DFT results

Within DFT-PBEsol, the (101) face of Rb2TeO2F4 (No. 87) (film thickness 15.3 Å) is found to have a surface energy of 0.10 J/m2.
Sn3O4 (No. 14) was studied in DFT-HSE06 (remark: doubtful: it includes the strain energy of another functional's geometry), where its formation energy equals -1.47 eV/atom.
Within r²SCAN0, neutral antisite Hg on the Te sublattice (next to 3 Cd and 1 Hg) in CdHgSeTe (No. 156) (32-site supercell) is found to have a calculated widest gap near the Fermi level of 1.167 eV and a calculated gap between filled and empty levels of 1.167 eV.
Mg2CoCu3O6 (No. 6) was studied in DFT-HSE06 (remark: doubtful), where its calculated band gap equals 0.56 eV.
Within HISS, a free-standing 2D crystal of Bi2Sb2Ga2Te9 (No. 12) (1 monolayer) is found to have a calculated band gap of 0.80 eV.
The (100) face of layered perovskite Sr2RuO4 (No. 139) (film thickness 5.7 Å) was studied in DFT-HSE06, where its density of states within about 0.2 eV of the Fermi level equals 0.310 states/eV per atom.
Experimentally, undoped HfS3 (ZrSe3 type, P21/m) has an optical gap of 2.8 eV (optical absorption). Mo substituting for Hf in HfS3 (P21/m) (1 in 8) was studied in HISS, where its calculated widest gap near the Fermi level equals 1.879 eV and its calculated gap between filled and empty levels equals 1.879 eV.
HfSnS3Se (No. 2) was studied in HSE06+D3(BJ), where its calculated widest gap near the Fermi level equals 1.222 eV and its calculated gap between filled and empty levels equals 1.222 eV.
Within DFT (LDA), N incorporated on the O sublattice (site 1 of 3) in Cd2Mn3O8 (No. 12) (substitution level 1/16) (remark: not the ground state) is found to have a net spin moment of the cell of 17 μB and a largest spin moment on one atom of 2.948 μB.
Within DFT-r2SCAN, the (11-20) face of Co2Ag2Cu (No. 160) (film thickness 6.6 Å) is found to have a density of states within about 0.2 eV of the Fermi level of 0.467 states/eV per atom, a spin polarisation near the Fermi level of -33.90 % and a largest spin moment on one atom of 2.104 μB.
As incorporated on the P sublattice in Ta4CoP (No. 124) (substitution level 1/4) was studied in DFT-HSE06 (remark: doubtful: it includes the strain energy of another functional's geometry), where its substitution energy equals 0.99 eV.
The (110) face of IrRhZnAl (No. 216) (film thickness 10.5 Å) was studied in DFT-r2SCAN, where its surface energy equals 2.20 J/m2.
A free-standing 2D crystal of AlGeTe3 (No. 162) (2-layer) was studied in r²SCAN+D3(BJ), where its ionization potential equals 5.51 eV.
A neutral Co vacancy (next to 4 Co, 1 Ir and 7 Ni) in IrCo6Ni5 (Cmmm) (36-atom cell) was studied in DFT-HSE06 (remark: doubtful: the cells may be in different spin or electronic states, so their differences needn't come from the stated change), where its density of states within about 0.4 eV of the Fermi level equals 0.312 states/eV per atom, its spin polarisation near the Fermi level equals -30.03 %, its net spin moment of the cell equals 48.61 μB and its largest spin moment on one atom equals 2.240 μB.
The (101) surface of Ti2Co2Pd (P4/mbm) (9.3 Å film) was studied in HSE12s, where its density of states within about 0.2 eV of the Fermi level equals 0.569 states/eV per atom.
In2GaAl2As5 (No. 12) was studied in DFT-HSE06 (remark: doubtful: it includes the strain energy of another functional's geometry), where its energy of mixing from In3Al2As5 and Ga3Al2As5 in the C2/m structure equals 7.146 meV/atom.
Within rev-vdW-DF2, Cs2Rb2K4Pd3PtTe8 (P1) (remark: doubtful: it includes the strain energy of another functional's geometry) is found to have a formation energy of -0.77 eV/atom.
Within DFT-r2SCAN, Al substituting for Zn (site 1 of 2) in Mg2Hg3Zn2Te7 (P1) (1 in 4) is found to have a substitution energy of 0.82 eV.
Pb incorporated on the Bi sublattice in YBiO3 (No. 15) (substitution level 1/8) was studied in DFT-HSE06, where its lattice constant a equals 10.43 Å, its lattice constant b equals 6.255 Å, its lattice constant c equals 10.63 Å, its mean distance from the doped site to its 3 nearest neighbours equals 2.194 Å and its change in volume per atom equals -0.317 %.
Within HISS, a slab cut parallel to the (100) plane of PdAu4Ag3 (thickness ≈ 10 Å, indexed as {110} in the underlying tetragonal cell) is found to have a work function of 4.74 eV.
Fr4TlBr5 (No. 79) was studied in MS0 (remark: doubtful), where its hole mass (harmonic mean over directions) equals 2.944 m_e.
Neutral H in an interstitial position in In3Ga3PSb5 (No. 8) (36-site supercell, all Δμ = 0 relative to the elemental phases) was studied in DFT-HSE06 (remark: doubtful: it includes the strain energy of another functional's geometry), where its formation energy equals 1.65 eV.
Within DFT-r2SCAN, the (100) face of KZrF5 (No. 71) (film thickness 10.4 Å) is found to have a surface energy of 0.35 J/m2.
Within vdW-DF2, the (100) surface of Mg2CdZnO4 (I-42m) (11.8 Å film) is found to have an electron affinity of 6.43 eV.
TiMnO4 (No. 13) was studied in DFT (LDA) (remark: not the ground state), where its magnetic moment equals 0.50 μB/atom.
Sb substituting for Al in FeAl (Pm-3m) (1 in 16) was studied in DFT-PBEsol, where its density of states within about 0.4 eV of the Fermi level equals 1.133 states/eV per atom, its spin polarisation near the Fermi level equals -48.96 %, its net spin moment of the cell equals 8.59 μB and its largest spin moment on one atom equals 0.742 μB.
Within BEEF-vdW, B incorporated on the Be sublattice in Li2BeSiTe4 (No. 82) (substitution level 1/4) is found to have a substitution energy of 2.78 eV.
The (10-11) surface of La2Pd6Sn (P-3m1) (15.4 Å film) was studied in mBEEF, where its work function equals 2.90 eV.
Within DFT-r2SCAN, the (100) face of inverse trirutile WV2O6 (film thickness 7.0 Å) is found to have a mean distance to the nearest neighbour of 1.858 Å, a distance between the film's outermost nuclei of 6.716 Å and a shortest distance between two atoms of 1.803 Å.
Within DD-PBE0, Br incorporated on the O sublattice (next to 1 W) in huanzalaite (MgWO4) (substitution level 1/16) is found to have a calculated gap between filled and empty levels of 2.708 eV, a net spin moment of the cell of 1 μB and a largest spin moment on one atom of 0.757 μB.
The (100) surface of Zr2FeSi2 (P4/mbm) (9.2 Å film) was studied in DFT-HSE06, where its density of states within about 0.2 eV of the Fermi level equals 0.418 states/eV per atom.
Neutral antisite Te on the Ga sublattice in ordered In0.6Ga0.4Te (No. 12) (30-site supercell, all Δμ = 0 relative to the elemental phases) was studied in DFT (LDA) (remark: doubtful: it includes the strain energy of another functional's geometry), where its formation energy equals 0.55 eV.